First-principles data

formula, space group, case, method, remark, result
4H-SiC (P63mc) with P on 6.25% of the Si sites (3.0×10²¹ cm⁻³), -, "periodic array of neutral dopants, site beside 4 C (quasi-cubic), at the undoped r2SCAN lattice, site symmetry 3m, no spin-orbit coupling", LAK on r2SCAN geometries, "the same calculation in HSE06 missed its lab check; another form is close in energy, and other methods may prefer it", optical effective mass along c (undoped host with as many electrons in rigid bands) 1.39 m_e; optical effective mass perpendicular to c (undoped host with as many electrons in rigid bands) 0.398 m_e
HfO4Zr, P2_1, "arsenic substituting for oxygen (AsO), chemically ordered alloy, host site 2a with 2 Zr/1 Hf/1 O coordination, d_avg = 2.21 Å", r2SCAN with HSE06 band edges, this method missed its lab check, highest stable charge 7 e; lowest stable charge -1 e
hydrogen-terminated Si-face 4H-SiC(0001) surface (one H on each surface Si), -, "band of the antisymmetric deformation of CH3 bonded to Si (6 modes per cell) at the reacting site after the step Si-H* + SiMe3(NMe2) → Si-SiMe3* + HNMe2, 1.0 nm² per periodic cell", PBEsol, the product may have lower forms, harmonic wavenumber (intensity-weighted mean) 1377 cm-1
"reaction CH3CHCH(a) → CH2CHCH(a) + H(a) on δ-Ni2Si(100), Ni termination, b < a < c axis convention", -, -, harmonic transition-state theory on RPBE//rev-vdW-DF2, -, "log10 of the forward rate constant in s⁻¹ (200 °C) 2.4; log10 of the forward rate constant in s⁻¹ (300 °C) 4.1; log10 of the forward rate constant in s⁻¹ (400 °C) 5.3; log10 of the backward rate constant in s⁻¹ (300 °C, per site at unit coverages) 8.5"